Calculated properties

hydrogen interstitial (H_i) in a-InGaZnO4 quenched at a rate of 270 K/ps (mean across sites) was studied in DD-PBE0 + transition-state theory with r2SCAN prefactors (remark: a learned potential made the glass; not checked against measurements), where its log10 of the lowest-barrier hop's rate per second (charge +1, the proton moves to another O, at 100 °C) equals 4.8, its log10 of the lowest-barrier hop's rate per second (charge +1, the proton moves to another O, at 250 °C) equals 7.2 and its log10 of the lowest-barrier hop's rate per second (charge +1, the proton moves to another O, at 400 °C) equals 8.5.